Ag8In2Sn [P-1], neutral In vacancy, 33-atom cell; r²SCAN+SOC; average DOS within approximately ±0.4 eV of the Fermi level 0.278 states/eV per atom
YMoN3 [P21/m], (110) surface, 8.9 Å film; mBEEF (remark: doubtful: it includes the strain energy of another functional's geometry); E$_{surf}$ 0.8 J m-2